Computed values

- low-density a-InGaZnO4 (ρ = 5.53 g/cm³), O atom (bonded to 3 In and 1 Zn; to 2 In and 1 Zn without the defect; 3.92 Å from the defect) at an O vacancy holding one H (charge -1; as H on metal; the missing O was bonded to 3 In and 1 Ga; nearest metals Ga at 1.9 Å, In at 2.6 Å, In at 2.7 Å, In at 3.1 Å and Ga at 3.2 Å): LAK on r2SCAN geometries (remark: such values missed their lab check; a learned potential made the glass; metals trap two of the electrons, and in HSE06 such forms are almost never as stable as charge +1; includes a lasting rearrangement of the glass; the sign means little, as η is near 1) ¹⁷O NMR quadrupolar coupling parameter C_Q -2.38 MHz
- amorphous oxide with a metal composition of In:Ga:Zn = 2:1:1, O atom (bonded to 2 In and 2 Zn at 2.00 to 2.19 Å), non-defective cell, melt-quench realization 4: DFT (r2SCAN) (remark: such values missed their lab check; a learned potential made the glass) ¹⁷O NMR quadrupolar coupling parameter C_Q 3.03 MHz, asymmetry parameter η of the electric field gradient tensor 0.56
- amorphous In-Ga-Zn oxide (In:Ga:Zn = 5:1:3), O atom (bonded to 4 In; 3.72 Å from the defect) at an O vacancy (charge +2; the missing O was bonded to 1 Ga and 2 Zn; nearest metals Zn at 2.4 Å, Zn at 2.5 Å, Ga at 2.7 Å, In at 2.9 Å and Ga at 3.4 Å): DFT (r2SCAN) (remark: such values missed their lab check; a learned potential made the glass) ¹⁷O NMR quadrupolar coupling parameter C_Q -1.68 MHz, asymmetry parameter η of the electric field gradient tensor 0.86
- amorphous oxide with a metal composition of In:Ga:Zn = 4:1:1, O atom (bonded to 3 In; 3.15 Å from the defect) at interstitial H (charge -1; as H on metal; nearest metals In at 1.8 Å, In at 2.0 Å, In at 2.9 Å, In at 3.0 Å and Ga at 3.0 Å): LAK on r2SCAN geometries (remark: such values missed their lab check; a learned potential made the glass; usually not the lowest form at this charge) ¹⁷O NMR quadrupolar coupling parameter C_Q 4.51 MHz
- amorphous oxide with a metal composition of In:Ga:Zn = 2:3:1, O atom (bonded to 2 In, 1 Ga and 1 Zn at 1.86 to 2.25 Å), non-defective cell, melt-quench realization 2: LAK on r2SCAN geometries (remark: such values missed their lab check; a learned potential made the glass) ¹⁷O NMR quadrupolar coupling parameter C_Q 2.93 MHz
- amorphous In-Ga-Zn oxide (In:Ga:Zn = 2:2:1), O atom (bonded to 3 In and 1 Ga at 1.88 to 2.40 Å), defect-free, quenched sample 3: HSE06 on r2SCAN geometries (remark: such values missed their lab check; a learned potential made the glass) ¹⁷O NMR quadrupolar coupling parameter C_Q 2.78 MHz
- amorphous oxide with a metal composition of In:Ga:Zn = 4:2:3, O atom (bonded to 3 In at 2.08 to 2.15 Å), non-defective cell, melt-quench realization 2: r2SCAN with semicore states (remark: such values missed their lab check; a learned potential made the glass) ¹⁷O NMR quadrupolar coupling parameter C_Q 5.34 MHz
- amorphous oxide with a metal composition of In:Ga:Zn = 3:1:1, O atom (bonded to 2 In and 1 Ga; 2.73 Å from the defect) at an O vacancy (charge 0; the missing O was bonded to 3 In and 1 Ga; nearest metals In at 2.1 Å, In at 2.1 Å, Ga at 2.2 Å, In at 2.4 Å and In at 2.6 Å): LAK on r2SCAN geometries (remark: such values missed their lab check; a learned potential made the glass; it may ionize in a larger cell; the sign means little, as η is near 1) ¹⁷O NMR quadrupolar coupling parameter C_Q -3.75 MHz